Computed values

Calculations on Y6Cu5Au (space group Cmmm, No. 65) with r2SCAN meta-GGA yield an average Y Bader charge of 1.55 e, an average Cu Bader charge of -1.46 e and an average Au Bader charge of -2.00 e.
With r2SCAN meta-GGA, we obtain for Sc5IrAu2 (space group Pbam, No. 55) an average Sc Bader charge of 1.52 e, an average Ir Bader charge of -2.99 e and an average Au Bader charge of -2.30 e.
With r2SCAN meta-GGA, we obtain for YMn9Fe3 (space group C2/m, No. 12) an average Y Bader charge of 1.64 e, an average Mn Bader charge of 0.01 e and an average Fe Bader charge of -0.56 e.
With r2SCAN meta-GGA, we obtain for LaAuAl (space group P-6m2, No. 187) an average La Bader charge of 1.51 e, an average Au Bader charge of -2.13 e and an average Al Bader charge of 0.63 e.